First-principles data

compound  symmetry  system  functional  surface formation energy [J m⁻²]  measured
NaGaH₃BP₂O₁₀  C2/c  (101̄) face, outermost layer half a plane of O, subsurface P, HO, O, half a plane of O and O  DFT-r2SCAN  0.7  -
Ti₂ZnGa₃  Cmmm  (001) face, outermost layer half a plane of ZnGa₂, subsurface Ti₂Ga  DFT-r2SCAN  1.9  -
Pt₄Zn₃Al  I4/mmm  (001) face, outermost layer half a plane of Zn, subsurface 2 Pt  DFT-r2SCAN  1.6  -
marcasite iron disulfide  Pnnm  (101) face, outermost layer S, subsurface Fe  DFT-r2SCAN  1.0  -
Y₄CrOS₆  Pmn2₁  (010) face, outermost layer 2 S, subsurface Y and YO  DFT-r2SCAN  0.8  -
Ge (germanium)  P4₃2₁2  (100) face, outermost layer Ge, subsurface Ge, Ge and Ge  DFT-r2SCAN  1.0  Ge (Fd-3m): surface energy = 1.06 J/m² ({111} implied)
Au2HfIn  Fm-3m  (110) surface, ending in Au2HfIn over Au2HfIn  DFT-r2SCAN  1.1  -
pilsenite (Bi4Te3)  R-3m  (10-14) surface, ending in half a plane of Te over Bi  r2SCAN+rVV10  0.5  -
gamma′-Fe₃NiN  -  (110) face, outermost layer half a plane of Fe, subsurface FeNiN  DFT-r2SCAN  1.9  -
Bi₂GeS₄  R3̄m  (0001) face, outermost layer S, subsurface Bi  r2SCAN+rVV10  0.1  -
K2MoO4  C2/m  (20-1) surface, ending in K over O  DFT-r2SCAN  0.2  -
KNaNdNbO₅  P4/nmm  (001) face, outermost layer half a plane of K, subsurface O  DFT-r2SCAN  0.6  -